DFT results

formula  symmetry  theory  remark  result
BiMgNa  R-3m, no. 166  DFT (PBEsol)  doubtful: the gap is so narrow that the bands may be inverted  harmonic average of the effective mass of holes over crystal directions 0.066 m_e
AcLi2BSe3S  Cm, no. 8  AK13  -  harmonic average of the effective mass of holes over crystal directions 0.842 m_e
CsLiAg2Br4  I222  DFT (PBEsol)  -  harmonic average of the effective mass of holes over crystal directions 0.726 m_e; Γ-point frequency of the computational cell's topmost phonon branch 297.2 1/cm
BaSrSbF  P4/nmm  r2SCAN meta-GGA  -  harmonic average of the effective mass of holes over crystal directions 0.816 m_e
Pb3SO4I2  Amm2, no. 38  r2SCAN meta-GGA  doubtful  harmonic average of the effective mass of holes over crystal directions 1.175 m_e
MgBeSnPbP2As2  P1  HISS+SOC  -  harmonic average of the effective mass of holes over crystal directions 0.194 m_e; mixing energy relative to MgBeSn2P2As2 and MgBePb2P2As2 in the P1 structure -4.537 meV per atom
PdKRbBr2Cl2  P2/m, no. 10  r2SCAN meta-GGA  doubtful  harmonic average of the effective mass of holes over crystal directions 3.119 m_e
HgSr2O3  I4/mmm, no. 139  HLE17  doubtful  harmonic average of the effective mass of holes over crystal directions 0.988 m_e